We ran r2SCAN+rVV10 on Ta_3 on low-temperature (α) cristobalite SiO₂(101), 4.9 F·nm⁻² (most stable structure located, not reacted with the substrate) (remark: this method missed its lab check; an atom lies within the surface; rests on an intact structure that is metastable against reacting with the surface; the flat form isn't level) and found that its E_detach (one atom to an isolated adatom) is 5.63 eV.
We ran rev-vdW-DF2 on a 3-atom Ni cluster on Si(111), with one CH3 on each top Si atom (lowest form found, unreacted with the surface) (remark: the same calculation in r2SCAN+rVV10 missed its lab check; an atom lies within the surface; may include a change of the surface itself; the flat form isn't level) and found that its E_detach (one atom to an isolated adatom) is 1.91 eV.